First-principles data

Formula  Symmetry  Functional  Remark  Result
orthorhombic Al3P2As  Immm  GFN1-xTB (tight binding)  -  lowest optical phonon at the zone centre (negative if imaginary) 124.4 cm⁻¹
Zr3GeO  Cmcm  SevenNet-l3i5 (machine-learned potential)  -  lowest optical phonon at the zone centre (negative if imaginary) 91.27 cm⁻¹
monoclinic C3H6N2S  P2_1/c  r2SCAN+D3(BJ)  doubtful: the cells may differ in a second way, such as a distortion that only some of them made, so their differences needn't come from the stated change  lowest optical phonon at the zone centre (negative if imaginary) -56.24 cm⁻¹
hexagonal Al3Pt2U  P6/mmm  r2SCAN  not the ground state; doubtful  lowest optical phonon at the zone centre (negative if imaginary) 102.9 cm⁻¹
rhombohedral TaHfCSi  R3m  SevenNet-l3i5 (machine-learned potential)  -  lowest optical phonon at the zone centre (negative if imaginary) 100.2 cm⁻¹
monoclinic La2Zr2O7 (lanthanum zirconate)  P2_1  r2SCAN  -  lowest optical phonon at the zone centre (negative if imaginary) 50.37 cm⁻¹; mean electronic relative permittivity 4.447; long-wavelength refractive index (mean over directions) 2.109
PtAu4Ag4  I4/mmm  EAM (force field)  -  lowest optical phonon at the zone centre (negative if imaginary) 72.08 cm⁻¹
monoclinic Ag2KCs3As2  Pm  PET-MAD-S 1.6+D3(BJ) (machine-learned potential)  -  lowest optical phonon at the zone centre (negative if imaginary) 47.54 cm⁻¹
NaAgC2  P42/mmc  PET-OMAD-S (machine-learned potential)  -  lowest optical phonon at the zone centre (negative if imaginary) -80.52 cm⁻¹
trigonal AlScSi2  P-3m1  r2SCAN  -  lowest optical phonon at the zone centre (negative if imaginary) 113.7 cm⁻¹
CaNiAl4Ge2  R-3m  PET-OMat-S (machine-learned potential)  -  lowest optical phonon at the zone centre (negative if imaginary) 83.82 cm⁻¹
fluorite-type titanium hydride  -  LDA  -  lowest optical phonon at the zone centre (negative if imaginary) 1184 cm⁻¹
orthorhombic Al3Ga2PAs4  Imm2  MACE-MPA-0 (machine-learned potential)  -  lowest optical phonon at the zone centre (negative if imaginary) 63.20 cm⁻¹
Cr3Zn  Cmmm  HSE06  -  lowest optical phonon at the zone centre (negative if imaginary) 84.58 cm⁻¹
orthorhombic GaFeMn14  Amm2  SevenNet-0 (machine-learned potential)  -  lowest optical phonon at the zone centre (negative if imaginary) 58.21 cm⁻¹
rhombohedral Zr6CBi  R-3  HISS  -  lowest optical phonon at the zone centre (negative if imaginary) 61.73 cm⁻¹